DFT results

## tetragonal NbNaO<sub>2</sub>S (P4/mmm), at 20 GPa
BLYP results
remark: doubtful
effective mass of electrons: 0.20 m_0

## Cs2PdF6 (Fm-3m)
SCAN results
effective mass of electrons: 3.19 m_0